Computed values

- CuScY, thin film exposing the (110) face, thickness: approx. 12 Å, indexing: ordered cell, substitution: Pd for outermost Cu: BLYP magnetic moment 0.00 μB per atom
- In2Tl3I5 (space group C2/m, no. 12), (100) surface plane, 14.0 Å thick film: MS-B86bl (remark: doubtful: the cells may differ in a second way, such as a distortion that only some of them made, so their differences needn't come from the stated change) ionization energy 5.28 eV
- SiN2 (space group Pa-3), (110) surface, 9.4 Å film: WC ionization energy 5.50 eV
- Nowotny–Juza lithium zinc arsenide, (110) surface plane, 8.3 Å thick film: HISS+SOC ionization energy 4.60 eV
- Al3Zn4 (space group P63/m, no. 176), (0001) surface plane, 9.2 Å thick film: HLE17 work function 4.53 eV
- Rh2SrB2N (space group I4/mmm, no. 139): HSE06 density of states within about 0.4 eV of the Fermi level 0.164 states/eV per atom
- Al6Ni3Co2Rh (space group Amm2, no. 38), Pd(Co) center (site 2 of 2), 1/4 substitution: WC (remark: doubtful: it includes the strain energy of another functional's geometry) substitution energy -0.23 eV
- Al3Rh (space group P63/mmc, no. 194): r2SCAN lattice constant a 4.255 Å, lattice constant c 7.745 Å